Computed values

Within PET-OMAD-S (machine-learned potential), rhombohedral In4BPSb4 [R3m, #160] is found to have a ΔHf of 0.16 eV/atom.